Computed values

Formula, Space group, System, Method, Remark, Highest zone-center phonon [cm-1]
SnPtS2Se2, No. 12, uniaxial strain ε = -1.6% along [001], r2SCAN+D3(BJ), without LO-TO splitting, 334